Computed values

Q: What does a collision-limit estimate on PBE0-D3(BJ) give for the gas-phase reaction AsH2(SMe) → AsH2 + SMe (remark: not checked against measurements)?
A: The log10 of an upper bound on the high-pressure rate constant in s⁻¹ (200 °C) is -8.5, the log10 of an upper bound on the high-pressure rate constant in s⁻¹ (300 °C) is -3.9 and the log10 of an upper bound on the high-pressure rate constant in s⁻¹ (400 °C) is -0.7.

Task: estimate the a collision-limit estimate on r2SCAN-D4//PBE0-D3(BJ) result for the gas-phase reaction In(OtBu)3 → In(OtBu)2 + OtBu (remark: not checked against measurements).
Answer: log10 of an upper bound on the high-pressure rate constant in s⁻¹ (200 °C) -10.2, log10 of an upper bound on the high-pressure rate constant in s⁻¹ (300 °C) -4.7 and log10 of an upper bound on the high-pressure rate constant in s⁻¹ (400 °C) -0.9

Q: What does a collision-limit estimate on ωB97M-V//PBE0-D3(BJ) give for the gas-phase reaction GeMe3I → GeMe3 + I (remark: not checked against measurements)?
A: The log10 of an upper bound on the high-pressure rate constant in s⁻¹ (200 °C) is -15.9, the log10 of an upper bound on the high-pressure rate constant in s⁻¹ (300 °C) is -10.2 and the log10 of an upper bound on the high-pressure rate constant in s⁻¹ (400 °C) is -6.3.

Task: estimate the a collision-limit estimate on PBE0-D3(BJ) result for the gas-phase reaction Al(tBu)3 → Al(tBu)2 + tBu (remark: not checked against measurements).
Answer: log10 of an upper bound on the high-pressure rate constant in s⁻¹ (200 °C) -6.9, log10 of an upper bound on the high-pressure rate constant in s⁻¹ (300 °C) -2.0 and log10 of an upper bound on the high-pressure rate constant in s⁻¹ (400 °C) 1.4

Task: estimate the a collision-limit estimate on r2SCAN-D4//PBE0-D3(BJ) result for the gas-phase reaction TiCl3(NH2) → TiCl2(NH2) + Cl (remark: not checked against measurements).
Answer: log10 of an upper bound on the high-pressure rate constant in s⁻¹ (200 °C) -29.2, log10 of an upper bound on the high-pressure rate constant in s⁻¹ (300 °C) -21.3 and log10 of an upper bound on the high-pressure rate constant in s⁻¹ (400 °C) -15.7

Q: What does a collision-limit estimate on r2SCAN-D4//PBE0-D3(BJ) give for the gas-phase reaction GeF2Cl2 → GeF2Cl + Cl (remark: not checked against measurements)?
A: The log10 of an upper bound on the high-pressure rate constant in s⁻¹ (200 °C) is -24.1, the log10 of an upper bound on the high-pressure rate constant in s⁻¹ (300 °C) is -16.9 and the log10 of an upper bound on the high-pressure rate constant in s⁻¹ (400 °C) is -11.8.

Q: What does a collision-limit estimate on PBE0-D3(BJ) give for the gas-phase reaction CH2I2 → CHI2 + H (remark: not checked against measurements)?
A: The log10 of an upper bound on the high-pressure rate constant in s⁻¹ (200 °C) is -25.6, the log10 of an upper bound on the high-pressure rate constant in s⁻¹ (300 °C) is -18.1 and the log10 of an upper bound on the high-pressure rate constant in s⁻¹ (400 °C) is -12.8.

Q: What does a collision-limit estimate on CCSD(T)//PBE0-D3(BJ) give for the gas-phase reaction SnMe2Cl2 → SnMeCl2 + Me (remark: not checked against measurements)?
A: The log10 of an upper bound on the high-pressure rate constant in s⁻¹ (200 °C) is -13.2, the log10 of an upper bound on the high-pressure rate constant in s⁻¹ (300 °C) is -7.7 and the log10 of an upper bound on the high-pressure rate constant in s⁻¹ (400 °C) is -3.8.